DFT results

When Ce2N2H [P-3m1] is calculated with r2SCAN, the ε′(633 nm) is 13 and the imaginary dielectric function ε2(633 nm) is 1.8.